First-principles data

Within optB88-vdW, AlIr5 in Cmmm is found to have an electronic density of states near the Fermi level (within about 0.4 eV) of 0.868 states/eV per atom.